Calculated properties

According to rev-vdW-DF2, the reaction Ru(C6H6)(tmm)* + O* → Ru(CH2C(CH)CH2)(C6H6)* + OH* on Ru(0001) (tmm: trimethylenemethane) has a breaking C-H bond distance at the TS of 1.52 angstrom, a H···O distance in the TS geometry (bond making) of 1.30 angstrom, a ν_imag of the transition state (magnitude, slab frozen) of 1485 cm^-1, a net Bader charge on the adsorbate in the activated complex of -0.66 e and a ZPE difference between transition state and initial state of -0.13 eV.